Simulation summary

According to evGW0@r2SCAN, CoTiO3 in Pnma (on the lattice of MnTiO3) has a calculated VBM–CBM gap of 2.12 eV. Experimentally, unstrained CoTiO3 (R-3) has a band gap of 2.2 eV.

According to r2SCAN, MnVB6 in Cm has a calculated VBM–CBM gap of 0.00 eV.

At the WC level, BaCo2Si in Pmmn shows a calculated VBM–CBM gap of 0.00 eV.

According to r2SCAN, Pt4Ni5 in I4/mmm (-0.8% biaxial strain in the (001) plane) has a calculated VBM–CBM gap of 0.00 eV.